| compound | space group | system | functional | remark | result |
|---|---|---|---|---|---|
| LiIrO<sub>4</sub> | P2<sub>1</sub>/c, No. 14 | - | r2SCAN | - | atomic volume 10.4 Å³/atom |
| Tb<sub>4</sub>Pb<sub>2</sub>C | I4/mmm, No. 139 | Zn at an interstitial site | r2SCAN | 4f moments left out | binding energy of a single interstitial Zn atom -0.47 eV; single-Zn insertion potential -0.24 V; partial atomic volume of a single added Zn atom 6.2 Å^3; change in total magnetic moment of the cell on adding one Zn atom 0.00 Bohr magnetons |
| CuTe<sub>8</sub>S<sub>7</sub>O<sub>32</sub> | P1, No. 1 | - | r2SCAN | - | modulus of rigidity 12 GPa; Young's modulus (Y) 29 GPa |
| Sc<sub>8</sub>N<sub>5</sub> | R-3m, No. 166 | (10-17)-oriented surface | r²SCAN+rVV10 | - | γ<sub>surf</sub> 1.84 J/m2 |
| K<sub>3</sub>Ag<sub>3</sub>As<sub>2</sub> | R-3m, No. 166 | - | r²SCAN+rVV10 | - | modulus of rigidity 13 GPa; Young's modulus (Y) 35 GPa |
| TiW | Cmmm, No. 65 | (111)-oriented surface | BEEF-vdW, on RPBE's structures | - | ΔE<sub>ads</sub> of O* (DFT, BEEF-vdW) -2.49 eV; ΔE<sub>ads</sub> of N* (DFT, BEEF-vdW) -2.58 eV; E<sub>ads</sub>(N) − E<sub>ads</sub>(O) (BEEF-vdW) -0.08 eV |
| Tb<sub>2</sub>Pt<sub>6</sub>Ga | C2/m, No. 12 | - | r2SCAN | - | E<sub>form</sub> -1.09 eV atom⁻¹ |
| Zr<sub>5</sub>Sn<sub>2</sub>C<sub>3</sub> | R-3m, No. 166 | - | r2SCAN | - | E<sub>form</sub> -0.92 eV atom⁻¹ |
| C6N4S2Cl2 | P21/c | - | r²SCAN+rVV10 | - | crystal lattice energy 130.5 kJ mol⁻¹ |
| MnCoAl<sub>5</sub> | P4/mmm, No. 123 | - | r2SCAN | the magnetic order is undecided | maximum local magnetic moment 3.48 Bohr magnetons; μ<sub>0M</sub> 0.39 T; modulus of the electron spin polarization P(E<sub>F</sub>) 6 %; energy gain of the FM state over the most stable alternative spin configuration 2 meV per magnetic atom |
| NiSi<sub>26</sub>C<sub>27</sub> | F-43m, No. 216 | - | r2SCAN | - | net spin moment 0.00 μB per atom |
| Be<sub>2</sub>Sn<sub>2</sub>AsP<sub>3</sub> | C2, No. 5 | - | r2SCAN | - | atomic volume 20.5 Å³/atom |